Simulation summary

crystal & system & functional & remark & rigid W$_{sep}$ at the weakest rigid cut [J m⁻²] & W$_{sep}$ (relaxed) at the weakest rigid cut [J m⁻²] & rigid W$_{sep}$ between the lower Rh and the Ti$_{2}$ON [J m⁻²] & rigid W$_{sep}$ of the interface between Ti$_{2}$ON and upper Rh [J m⁻²] \\
\hline
fcc-Rh(111)/melt-quenched-Ti$_{2}$ON/fcc-Rh(111) stack with a barrier of about 10 Å & lowest total energy of 3 small trial structures, bottom layer first, close-packed directions parallel, both leads aligned with one another & DFT-PBEsol & the same calculation in r2SCAN missed its lab check; a learned potential made the glass & 3.88 & 3.72 & 6.13 & 5.28 \\